Simulation summary

* CdZn2O3 in Cmc21: r²SCAN net spin moment 0.00 μB/atom
* SrBeSbH in P3m1: HSE calculated bandgap energy 1.96 eV
* Hf3Hg2B4 in P-3m1: r2SCAN+rVV10 lowest optical phonon frequency at Γ 45 1/cm, highest zone-centre vibrational wavenumber excluding the longitudinal-optical (LO) shift 783 1/cm
* CsRb3Hg3 in P63/m: r²SCAN net spin moment 0.00 μB/atom